Calculated properties

r²SCAN predicts that HfZr2Al [P4/mmm] has an elastic tensor component C11 of 160 GPa, an elastic tensor component C12 of 75.4 GPa, an elastic tensor component C13 of 80.1 GPa, an elastic tensor component C33 of 161 GPa, an elastic tensor component C44 of 86.0 GPa and an elastic tensor component C66 of 75.0 GPa.